First-principles data

According to PBEsol ΔSCF on r2SCAN+rVV10 geometries, a surface Hf atom (bonded to 4 O and 2 F, and to N of the adsorbate; 1.0 Å below the adsorbate-free surface's top heavy atom) beside intact adsorbed pyridine on fluorinated monoclinic HfO2(001), with 7.6 bridging F per nm² (coverage 0.95 per nm²) (remark: its lab check passed, but had no case like this; one of several forms of this termination; the surface is metastable, as it has a lower form; its calibration, in a metal, may not carry over; less sure for a transition metal in a compound) has a core-level Hf 4f7/2 binding energy (from the vacuum level of the adsorbate-free surface, calibrated to one measured line) of 22.18 eV.